Crystal, Space group, Theory, Remark, Bulk modulus [GPa]
PbCdSn2Se4, P2/m, PET-OMAD-S (machine-learned potential), -, 55
InNiVBr6, P312, DFT-PBEsol, not the ground state, 17
HfZrCTe, P-6m2, PET-OMAD-S (machine-learned potential), -, 141
Mo3V, No. 123, HSE12, -, 279
Ni5Sb, Cmmm, PET-OMat-S (machine-learned potential), -, 181
HfPt2Ag, P4/mmm, DFT-PBEsol, -, 201
Ag2ZnPt, No. 187, DFT-PBEsol, -, 154
AlAuScLi, No. 216, DFT-PBEsol, -, 99